Calculated properties

monoclinic hafnium dioxide (P21/c), Mo_Hf center, charge -1, spin 3/2, about C1 symmetry, nucleus: Mo with 6 O at 2.02 to 2.24 Å, part of the defect and with the most spin
functional: r2SCAN on HSE06 geometries
spin density integrated over the atom's Voronoi cell: 2.398 electrons